DFT results

Formula & Space group & Case & Method & Remark & Result \\
\hline
TaCo2Al3 & P4/mmm & - & SevenNet-0 (machine-learned potential) & - & shear modulus (Hill average) 49.31 GPa; Young's modulus (Hill average) 136.6 GPa; elastic constant C11 241.5 GPa; elastic constant C12 187.3 GPa; elastic constant C13 176.3 GPa; elastic constant C33 227.1 GPa \\
CuAg5 & Cmmm & -3% biaxial strain in the (001) plane & EAM (force field) & - & volume 16.0 Å³/atom \\
Rb3NbO8 & I-42m & - & LDA & - & computed band gap 2.71 eV \\
Zr$_{4}$CdC$_{2}$As & P$\bar{6}$m2 & - & r²SCAN & - & density 6.835 g/cm³; mean distance to the nearest neighbour 2.491 Å; lattice constant a 3.409 Å; lattice constant c 13.91 Å; mean distance from the Zr site to its 3 nearest neighbours 2.334 Å \\
La$_{4}$PdPt$_{3}$Si$_{4}$ & P1 & Cm order & r²SCAN-L & doubtful: it includes the strain energy of another functional's geometry & energy relative to the C2 order 0.381 meV/atom \\
gold monosulfide & Fm$\bar{3}$m & - & vdW-DF3-opt2 & - & density of states within about 0.2 eV of the Fermi level 0.462 states/eV per atom; mean Fermi velocity 9.971 10⁵ m/s; energy relative to the P21/c structure 158.6 meV/atom \\
PbNb$_{6}$S$_{16}$ & Amm2 & at 1 GPa & r²SCAN & - & lattice constant a 4.716 Å; lattice constant b 12.73 Å; lattice constant c 17.34 Å; density 4.076 g/cm³; mean distance to the nearest neighbour 2.378 Å; shortest distance from Pb to its first shell of neighbours 2.870 Å \\
Mn$_{3}$Al$_{2}$Si & Cmmm & - & HSE06 & doubtful & bulk modulus 77 GPa \\